Computed values

A surface Ru atom (bonded to H and 9 Ru, and to Si of the adsorbate; 1.1 Å below the adsorbate-free surface's top heavy atom) beside reacted SiH2(NHtBu)2 (split into C8H20N2Si (on O and Ru) and 2 × H (on Ru)) on Ru(0001) slab with an ordered (2×2) overlayer of O adatoms in threefold hcp positions (¼ monolayer) (areal coverage of 0.57 per square nanometer) was studied in RPBE ΔSCF on r2SCAN+rVV10 geometries (remark: its lab check passed, but had no case like this; other products may be lower), where its Ru 3d5/2 BE (vs. E_F, one-point calibration to experiment) equals 279.69 eV and its Ru 3d5/2 BE shift from the substrate signal equals -0.31 eV.